* low quartz (silicon dioxide), nearest-neighbor Ge_{Si}–V_{O} pair, charge +1, spin 1/2, about C1 symmetry, nucleus: Si with 4 O at 1.58 to 1.81 Å, part of the defect, 4.37 Å from the atom with the most spin: HSE06 (remark: this charge is never the stable one; the isotropic part lacks core polarization) smallest-magnitude principal value of the ²⁹Si hyperfine tensor -0.36 MHz, median-magnitude eigenvalue of A(²⁹Si) 0.41 MHz, largest-magnitude principal value of the ²⁹Si hyperfine tensor 0.41 MHz